DFT results

[DFT-HSE06] Ba2LaCu5S6 (space group C2/m), neutral Xe interstitial, 42-atom cell: computed widest band gap in the vicinity of the Fermi level = 1.527 eV, computed energy gap between occupied and unoccupied states = 1.527 eV
[DFT-PBEsol] (110)-oriented tetragonal MnCoGa surface (space group I4mm, No. 107), d_slab = 4.2 Å: ⟨d_NN⟩ = 2.381 Å, separation of the film's two opposite outermost atomic planes = 2.574 Å, separation of the closest pair of atoms = 2.330 Å